Calculated properties

At the r²SCAN level, a defect pair of an O self-interstitial and an O self-interstitial in bixbyite In2O3 (Ia-3, cubic) (charge -2, atom: In with 7 O at 2.14 to 2.27 Å, 2.1 Å from the defect) shows a QTAIM atomic charge of In in the ground state of 1.97 e and an In Bader charge variation ΔQ with respect to the perfect lattice of 0.04 e.